Calculated properties

CaNi₂Sn₂ in I4/mmm, #139 was studied in DFT-r2SCAN, where its wavelength at the reflectance minimum equals 630 nm and its dip reflectance equals 38 %.